Simulation summary

According to r2SCAN meta-GGA, the Sr8Bi4OF2 (110) surface [#139] has a γ_surf of 0.57 J m-2.

At the r2SCAN meta-GGA level, the Ba3GaGe3 (001) surface [#44] shows a γ_surf of 0.30 J m-2.

According to r2SCAN+rVV10, the MgCd2Te3 (010) surface [#9] has a γ_surf of 0.40 J m-2.

At the r2SCAN meta-GGA level, the (011) surface of LiErO2 [P21/c] shows a γ_surf of 0.98 J m-2.

At the r2SCAN meta-GGA level, the Ba4LaO5 (130) surface [#87] shows a γ_surf of 0.42 J m-2.

At the r2SCAN meta-GGA level, the (14-50) surface of W6Mo [R-3] shows a γ_surf of 3.48 J m-2.

At the r2SCAN meta-GGA level, the (021) surface plane of CaCl2 (calcium chloride) [#60] shows a γ_surf of 0.34 J m-2.

According to r2SCAN meta-GGA, the (42-1) surface of La3Nb8O24 [C2/m] has a γ_surf of 1.06 J m-2.

According to r2SCAN+rVV10, the YNb2O6 (110) surface [#12] has a γ_surf of 0.96 J m-2.

At the DFT (PBEsol) level, the Hf3O (0001) surface [#167] shows a γ_surf of 2.03 J m-2.

According to DFT-LDA, the (110) surface of Pd2HfIn [Fm-3m] has a γ_surf of 1.65 J m-2.

According to r2SCAN+rVV10, the Cu2CdSnTe3Se (010) surface [#8] has a γ_surf of 0.61 J m-2.

At the r2SCAN meta-GGA level, the Pr2Pd4P3 (001) surface [#119] shows a γ_surf of 1.33 J m-2.

At the r2SCAN meta-GGA level, the GeAsN3 (20-1) surface [#4] shows a γ_surf of 0.43 J m-2.

According to r2SCAN+rVV10, the SrCaF4 (061) surface [#36] has a γ_surf of 0.61 J m-2.

At the r2SCAN+rVV10 level, the (31-1) surface plane of CsAuCl4 (cesium tetrachloroaurate) [#15] (remark: perhaps lowered by a distortion) shows a γ_surf of 0.21 J m-2.